- GaCl (gallium monochloride) (C2/m), ultrathin sheet, 2 layers: MS0 calculated minimum direct band gap 1.119 eV
- TiPtSe4 (C2/m), ultrathin sheet, 3 layers: HSE06+D3 calculated minimum direct band gap 1.370 eV
- (100) MgPb4S4Se surface (Imm2), 4.1 Å film: r²SCAN calculated minimum direct band gap 2.138 eV
- BaSe2S (P-421m), (100) surface, 14.1 Å film: HSE calculated minimum direct band gap 2.001 eV